Computed values

Within r2SCAN+rVV10, the potassium scandium telluride K3ScTe3 (space group C2/m) is found to have a calculated Eg of 2.01 eV.
Within r2SCAN, the scandium rhodium silicide Sc5Rh4Si10 (space group P4/mbm) is found to have a principal component of the electric field gradient at the rhodium site of -3.45 ×10²¹ V/m² and a (Vxx − Vyy)/Vzz at the Rh site of 0.26.